Si, substitutional Zn impurity complexed with a single vacancy, charge -1, spin 1/2, about Cs symmetry, nucleus: Si with 3 Si at 2.36 to 2.39 Å and 1 Zn at 2.78 Å, with the most spin by HSE06 (remark: the isotropic part lacks core polarization) -> principal ²⁹Si hyperfine value (smallest in size) -242 MHz, principal ²⁹Si hyperfine value (middle in size) -243 MHz, principal ²⁹Si hyperfine value (largest in size) -311 MHz